DFT results

At the one-shot HSE06 on r²SCAN+rVV10 orbitals and geometries level, a free-standing (011) film of 5 cation layers cut from polar orthorhombic (Pmn21) HfO2 (indexed on a 3.4 × 5.1 × 3.8 Å cell, with 2 × (O replaced by NH) on each face per 43 Å² cell) (remark: not checked against measurements; it may have no barrier to the lower form; sensitive to the arrangement of H; only metastable; the k-mesh can miss a band edge) shows an ionization potential (IP) on the positive-polarization side of 4.09 eV, an ionization energy of the negative polar surface of 6.26 eV, an electron affinity χ of the positively poled surface of 1.23 eV, an EA (negative polar face) of 3.40 eV and a calculated Eg (counting any surface states) of 2.86 eV. According to r²SCAN+rVV10, a substrate-free Hf0.5Zr0.5O2 film with a thickness of 3 cation layers, cut parallel to the (100) plane of the polar Pca21 crystal (polar axis along c, alternating Hf and Zr planes, clean surfaces) (remark: not checked against measurements; it may have no barrier to the lower form; only metastable; the k-mesh can miss a band edge) has an ionization potential (IP) on the positive-polarization side of 7.19 eV, an ionization energy of the negative polar surface of 7.32 eV, an electron affinity χ of the positively poled surface of 3.44 eV, an EA (negative polar face) of 3.57 eV and a calculated Eg (counting any surface states) of 3.75 eV.